Calculations on InAl2B2As5 [R3m] (under +1.12% shear between [11-20] and [0001]) with GGA-PBEsol (remark: without LO-TO splitting) yield a highest optical phonon frequency at Γ of 624 cm^-1.
With HISS, we obtain for WAl5 [R32] (uniaxially strained by +1.2% along [1-100]) (remark: without LO-TO splitting) a highest optical phonon frequency at Γ of 420 cm^-1.
With r2SCAN+D3(BJ), we obtain for ScInS3 [P21/m] (uniaxially strained by -0.75% along [010]) (remark: without LO-TO splitting) a highest optical phonon frequency at Γ of 385 cm^-1.
Calculations on SrIn2O4 [Pnma] (-1.6% biaxial strain in the (001) plane) with r²SCAN (remark: without LO-TO splitting) yield a highest optical phonon frequency at Γ of 604 cm^-1.
With GGA-PBEsol, we obtain for B20-type MnGe (remark: without LO-TO splitting) a highest optical phonon frequency at Γ of 312 cm^-1.
With GGA-PBEsol, we obtain for Cd6ZnSe3Te4 [R3m] (remark: without LO-TO splitting) a highest optical phonon frequency at Γ of 216 cm^-1.
Calculations on A15 V3Ir [Pm-3n] with HSE (remark: without LO-TO splitting) yield a highest optical phonon frequency at Γ of 332 cm^-1.
With r²SCAN, we obtain for CsPbBr3 [R-3c] (remark: without LO-TO splitting) a highest optical phonon frequency at Γ of 159 cm^-1.
With LDA, we obtain for AgHS [Aem2] (+0.75% equibiaxial strain in (100)) (remark: doubtful: it relaxed to a cell whose proportions differ from the given one's by over 8%; without LO-TO splitting) a highest optical phonon frequency at Γ of 2117 cm^-1.
With GGA-PBEsol, we obtain for Hg2Cd2Se3Te [Pm] (-1.5% biaxial strain in the (100) plane) (remark: without LO-TO splitting) a highest optical phonon frequency at Γ of 191 cm^-1.
With GGA-PBEsol, we obtain for MgOF [C2/m] (remark: without LO-TO splitting) a highest optical phonon frequency at Γ of 978 cm^-1.
With GGA-PBEsol, we obtain for YGeTe [P4/nmm] (remark: without LO-TO splitting) a highest optical phonon frequency at Γ of 181 cm^-1.
With r2SCAN+rVV10, we obtain for SnZnSe2 [P63mc] (at the lattice parameters of SnZnS2) (remark: without LO-TO splitting) a highest optical phonon frequency at Γ of 275 cm^-1.
Calculations on Cd5MgSe4Te2 [P3m1] with r²SCAN (remark: without LO-TO splitting) yield a highest optical phonon frequency at Γ of 291 cm^-1.
Calculations on Mg2SO [Cmmm] (under +1.8% shear between [010] and [100]) with r²SCAN (remark: without LO-TO splitting) yield a highest optical phonon frequency at Γ of 549 cm^-1.
With GGA-PBEsol, we obtain for Sr3MgAg2 [P4/mmm] (remark: without LO-TO splitting) a highest optical phonon frequency at Γ of 166 cm^-1.
Calculations on LaGaO3 [P63/mmc] with GGA-PBEsol (remark: without LO-TO splitting) yield a highest optical phonon frequency at Γ of 736 cm^-1.
Calculations on Ba2SrCa7Mg2 [I4mm] with r²SCAN (remark: without LO-TO splitting) yield a highest optical phonon frequency at Γ of 191 cm^-1.
With r²SCAN, we obtain for BaZnO2 [P3121] (uniaxially strained by -1% along [1-100]) (remark: without LO-TO splitting) a highest optical phonon frequency at Γ of 634 cm^-1.
With r2SCAN+D3(BJ)-ATM, we obtain for Rb2CuAgZn2Se4 [C2/m] (remark: without LO-TO splitting) a highest optical phonon frequency at Γ of 315 cm^-1.
With r²SCAN, we obtain for Zr2WIn [P4/mmm] (remark: without LO-TO splitting) a highest optical phonon frequency at Γ of 223 cm^-1.
Calculations on W2MoRu [Fm-3m] (at the lattice parameters of Nb2MoRu) with GGA-PBEsol (remark: without LO-TO splitting) yield a highest optical phonon frequency at Γ of 203 cm^-1.
With r²SCAN, we obtain for RuRh2Al3 [P4/mmm] (remark: without LO-TO splitting) a highest optical phonon frequency at Γ of 395 cm^-1.
Calculations on BiTaO4 [I41/a] with GGA-PBEsol (remark: without LO-TO splitting) yield a highest optical phonon frequency at Γ of 790 cm^-1.